DFT (PBEsol) predicts that YPt2Ge (P63/mmc) has a near-Fermi-level density of states (DOS, window half-width ≈ 0.2 eV) of 0.435 states/eV per atom, a GH of 56.62 GPa, an E_Hill of 151.1 GPa, an elastic stiffness coefficient c11 of 239.6 GPa, an elastic stiffness coefficient c12 of 149.9 GPa and an elastic stiffness coefficient c13 of 94.42 GPa.
DFT (PBEsol) gives a (010)-oriented surface of Ag2GeS3 (No. 44) (11.6 Å thin film) a vacuum work function of 5.1 eV.
DFT (r2SCAN) predicts that a (100)-oriented surface of TiAl8 (No. 139) (8.6 Å thin film) has an average nearest-neighbor distance ⟨dNN⟩ of 2.737 Å, a slab thickness between the outermost nuclei of 7.047 Å and a shortest interatomic distance d_min of 2.722 Å.
vdW-DF predicts that Ga substituting for Ir in Mo3Ir (Pm-3n) (1 in 8) (remark: doubtful: it includes the strain energy of another functional's geometry) has a substitutional energy of 0.1 eV.